Computed values

We ran HSE06 hybrid DFT on the oxygen vacancy complexed with titanium substituting for hafnium (VO–TiHf) in m-HfO2 (charge 0, spin 1, on the O site with 3 Hf at a mean 2.08 Å, about C1 symmetry, nucleus: Hf with 6 O at 2.01 to 2.24 Å, 3.35 Å from the atom with the most spin) (remark: hardly checked against measurements for such a metal; the isotropic part lacks core polarization) and found that its ¹⁷⁷Hf A-tensor eigenvalue of smallest magnitude is 20.2 MHz, its intermediate-magnitude principal value of the ¹⁷⁷Hf hyperfine tensor is 22.2 MHz and its ¹⁷⁷Hf A-tensor eigenvalue of largest magnitude is 33.5 MHz.
When La on Hf's site in HfZrO4 (Pc) (polar orthorhombic phase, Hf and Zr in alternate (001) planes, charge 0, spin 1/2, about C1 symmetry, nucleus: Hf with 7 O at 2.02 to 2.23 Å, 2.2 Å from the atom with the most spin) is calculated with HSE06 hybrid DFT (remark: a lower, rearranged state exists; the defect's images may have set the spin's place; the isotropic part lacks core polarization), the ¹⁷⁷Hf A-tensor eigenvalue of smallest magnitude is -21.6 MHz, the intermediate-magnitude principal value of the ¹⁷⁷Hf hyperfine tensor is -22.8 MHz and the ¹⁷⁷Hf A-tensor eigenvalue of largest magnitude is -24.6 MHz.
We ran HSE06 hybrid DFT on an oxygen divacancy (VO–VO) in zircon-type HfSiO4 (charge -1, spin 1/2, about C1 symmetry, nucleus: Hf with 7 O at 2.11 to 2.28 Å, 3.49 Å from the atom with the most spin) (remark: hardly checked against measurements for such a metal; this charge is never the stable one; the orbital term is left out, and may be large; the isotropic part lacks core polarization) and found that its ¹⁷⁷Hf A-tensor eigenvalue of smallest magnitude is 36.6 MHz, its intermediate-magnitude principal value of the ¹⁷⁷Hf hyperfine tensor is 41.3 MHz and its ¹⁷⁷Hf A-tensor eigenvalue of largest magnitude is 53.8 MHz.
When the oxygen vacancy complexed with hafnium substituting for silicon (VO–HfSi) in quartz (SiO2) (P3_221, No. 154) (charge +1, spin 1/2, about C1 symmetry, nucleus: Hf with 3 O at 1.88 Å, part of the defect, 3.02 Å from the atom with the most spin) is calculated with HSE06 hybrid DFT (remark: this charge is never the stable one; the isotropic part lacks core polarization), the ¹⁷⁷Hf A-tensor eigenvalue of smallest magnitude is 355 MHz, the intermediate-magnitude principal value of the ¹⁷⁷Hf hyperfine tensor is 356 MHz and the ¹⁷⁷Hf A-tensor eigenvalue of largest magnitude is 433 MHz.